* CH3C(O)CHCCHC* dissociation to CH2C(O)CHCCHC* + H* at the (0001) surface of ruthenium: harmonic transition-state theory on rev-vdW-DF2 (remark: this method missed its lab check on barriers) log10 of the forward rate constant in s⁻¹ at 200 °C 9.3, log10 of the forward rate constant in s⁻¹ at 300 °C 9.8, log10 of the forward rate constant in s⁻¹ at 400 °C 10.2, log10 of the reverse rate constant in s⁻¹ at 300 °C, per site at unit coverages 6.5